NaIrSe2 (space group P63/mmc, no. 194) by an optimally tuned hybrid (PBE-based, with a spin-orbit correction) => computed Eg^dir − Eg (optimally tuned hybrid) 0.10 eV
Sc6Si10O29 (space group P-1, no. 2) by an optimally tuned hybrid (PBE-based) => computed Eg^dir − Eg (optimally tuned hybrid) 0.21 eV, tuned percentage of short-range HF exchange 33.9 %, Wannier function spread (tuning orbital) 0.92 Å²
rocksalt calcium monotelluride by an optimally tuned hybrid (PBE-based, with a spin-orbit correction) => computed Eg^dir − Eg (optimally tuned hybrid) 1.31 eV
ZnAl2GeN4 (space group I-42m) by an optimally tuned hybrid (PBE-based, with a spin-orbit correction) => computed Eg^dir − Eg (optimally tuned hybrid) 0.00 eV
SrHgO2 (space group R-3m, no. 166) by an optimally tuned hybrid (PBE-based, with a spin-orbit correction) => computed Eg^dir − Eg (optimally tuned hybrid) 0.21 eV
strontium carbodiimide (SrCN2) (space group Pnnm, no. 58) by an optimally tuned hybrid (PBE-based, with a spin-orbit correction) => computed Eg^dir − Eg (optimally tuned hybrid) 0.71 eV
Nd2PdPtO5 (space group P2/m, no. 10) by an optimally tuned hybrid (PBE-based) (remark: 4f levels left out) => computed Eg^dir − Eg (optimally tuned hybrid) 0.17 eV, tuned percentage of short-range HF exchange 21.3 %, Wannier function spread (tuning orbital) 1.80 Å²
HgCdZn2S4 (space group I-42m) by an optimally tuned hybrid (PBE-based, with a spin-orbit correction) => computed Eg^dir − Eg (optimally tuned hybrid) 0.00 eV
BeMoN2 (space group P63mc, no. 186) by an optimally tuned hybrid (PBE-based, with a spin-orbit correction) => computed Eg^dir − Eg (optimally tuned hybrid) 0.10 eV
β-mercury diiodate by an optimally tuned hybrid (PBE-based, with a spin-orbit correction) => computed Eg^dir − Eg (optimally tuned hybrid) 0.01 eV
Ca7Si16O39 (space group P-3, no. 147) by an optimally tuned hybrid (PBE-based) => computed Eg^dir − Eg (optimally tuned hybrid) 0.00 eV, tuned percentage of short-range HF exchange 33.4 %, Wannier function spread (tuning orbital) 0.97 Å²
LiMgP7 (space group P213) by an optimally tuned hybrid (PBE-based) => computed Eg^dir − Eg (optimally tuned hybrid) 0.24 eV, tuned percentage of short-range HF exchange 22.1 %, Wannier function spread (tuning orbital) 4.83 Å²
AlSi2C2N (space group P3m1, no. 156) by an optimally tuned hybrid (PBE-based) => computed Eg^dir − Eg (optimally tuned hybrid) 1.59 eV, tuned percentage of short-range HF exchange 25.0 %, Wannier function spread (tuning orbital) 1.82 Å²
SiPO3N (space group P1, no. 1) by an optimally tuned hybrid (PBE-based) => computed Eg^dir − Eg (optimally tuned hybrid) 0.00 eV, tuned percentage of short-range HF exchange 35.3 %, Wannier function spread (tuning orbital) 2.58 Å²
Na5Al(PO4)2F2 (space group P-3, no. 147) by an optimally tuned hybrid (PBE-based) => computed Eg^dir − Eg (optimally tuned hybrid) 0.00 eV, tuned percentage of short-range HF exchange 43.2 %, Wannier function spread (tuning orbital) 3.16 Å²
ordered Ga0.5Al0.5Ge0.5Si0.5As (space group P3m1, no. 156) by an optimally tuned hybrid (PBE-based, with a spin-orbit correction) => computed Eg^dir − Eg (optimally tuned hybrid) 0.00 eV
CuHgZnAlTe4 (space group I-4, no. 82) by an optimally tuned hybrid (PBE-based, with a spin-orbit correction) => computed Eg^dir − Eg (optimally tuned hybrid) 0.00 eV
Ag2BeGeSe4 (space group I-4) by an optimally tuned hybrid (PBE-based, with a spin-orbit correction) => computed Eg^dir − Eg (optimally tuned hybrid) 0.01 eV
BaAu2O2 (space group I41/amd) by an optimally tuned hybrid (PBE-based, with a spin-orbit correction) => computed Eg^dir − Eg (optimally tuned hybrid) 0.00 eV
Cu4Re6Te3S8 (space group R-3c, no. 167) by an optimally tuned hybrid (PBE-based, with a spin-orbit correction) => computed Eg^dir − Eg (optimally tuned hybrid) 0.00 eV
AlSi4C4N (space group R3m, no. 160) by an optimally tuned hybrid (PBE-based) => computed Eg^dir − Eg (optimally tuned hybrid) 1.35 eV, tuned percentage of short-range HF exchange 27.9 %, Wannier function spread (tuning orbital) 1.89 Å²
3C-SiC (space group F-43m) by an optimally tuned hybrid (PBE-based) => computed Eg^dir − Eg (optimally tuned hybrid) 3.48 eV, tuned percentage of short-range HF exchange 24.1 %, Wannier function spread (tuning orbital) 2.16 Å²
Cu12Ti5O16 (space group I23, no. 197) by an optimally tuned hybrid (PBE-based, with a spin-orbit correction) => computed Eg^dir − Eg (optimally tuned hybrid) 0.19 eV
Mg6(NO3)(OH)7F4 (space group P21, no. 4) by an optimally tuned hybrid (PBE-based) => computed Eg^dir − Eg (optimally tuned hybrid) 0.16 eV, tuned percentage of short-range HF exchange 41.6 %, Wannier function spread (tuning orbital) 0.79 Å²